C on O's site next to C on O's site in monoclinic ZrO2 [P21/c] (charge +2, on the O site with 3 Zr at 2.05 to 2.16 Å) was studied in DFT-r2SCAN, where its Zr Bader charge (one atom, 2.3 Å from the defect center) equals 2.56 e, its q_Bader(O) averaged over 3 atoms 2.7 Å from the defect center equals -1.34 e, its Bader charge of one Zr atom 2.9 Å from the defect center (lower value of the 2 types at that distance) equals 2.61 e, its q_Bader(Zr) for one atom 2.9 Å from the defect center (higher of 2 distinct values at this distance) equals 2.67 e, its q_Bader(O) averaged over 2 atoms 2.9 Å from the defect center equals -1.28 e and its q_Bader(Zr) averaged over 2 atoms 3.0 Å from the defect center equals 2.63 e.